Simulation summary

Compound & Symmetry & Case & Theory & Remark & γ_surf [J/m²] \\
\hline
K2TeI6 & P21/c & (10-2) surface & r2SCAN+rVV10 & - & 0.14 \\
CoSeO4·5H2O & P-1, no. 2 & (011) face & r2SCAN+rVV10 & - & 0.31 \\
Mn2FeSi & F-43m & (111) surface & DFT-r2SCAN & - & 2.29 \\
Al1 Hf1 Pd1 & Amm2, no. 38 & (013) face & DFT-r2SCAN & - & 1.87 \\
švenekite (monocalcium arsenate) & - & (1-21) face & DFT-r2SCAN & - & 0.39 \\
BaN2 & C2/c & (110) surface & DFT-r2SCAN & - & 0.63 \\
Co1 Ru7 & P-6m2, no. 187 & (0001) face & DFT-r2SCAN & - & 2.68 \\
Ho2PdO4 & Cmce & (310) surface & r2SCAN+rVV10 & - & 1.83 \\
PbZrO4 & I41/a & (001) surface & DFT-r2SCAN & - & 1.00 \\
Ag2O3 & Fdd2 & (111) surface & DFT-r2SCAN & - & 0.85 \\
half-Heusler ZrPdSn & - & (111) face & DFT-r2SCAN & - & 1.73 \\
Ag1 Al2 Au7 & I4/mmm, no. 139 & (114) face & DFT-r2SCAN & - & 0.91 \\
Be1 Hg3 Te4 & P-43m, no. 215 & (331) face & r2SCAN+rVV10 & - & 0.38 \\
Al3 Mn2 Ru1 & Pmma, no. 51 & (001) face & DFT-r2SCAN & - & 1.75 \\
Si1 Sn1 Te3 & P-31m, no. 162 & (10-13) face & DFT-r2SCAN & - & 0.15 \\
Fe6Si2B & P-62m & (10-11) surface & DFT-r2SCAN & - & 2.40 \\
CuAuSn & I4/mmm & (112) surface & DFT-PBEsol & - & 0.85 \\
Laves phase RbBi2 & - & (110) face & DFT-r2SCAN & perhaps lowered by a distortion & 0.26 \\
gallium(III) antimonide (GaSb) & - & (331) face & r2SCAN+rVV10 & may be polar & 0.85 \\
Fe13 Pt3 & Pm-3m, no. 221 & (110) face & DFT-r2SCAN & - & 2.29 \\
Ag1 Sn2 Te3 & Immm, no. 71 & (010) face & DFT-r2SCAN & - & 0.24 \\
Ti2PdCu2 & P4/nmm & (001) surface & DFT-r2SCAN & - & 2.07 \\
Fe5AlSi4 & P212121 & (013) surface & DFT-r2SCAN & - & 2.07 \\
1T-platinum disulphide & P-3m1, no. 164 & (0001) face & r2SCAN+rVV10 & - & 0.20 \\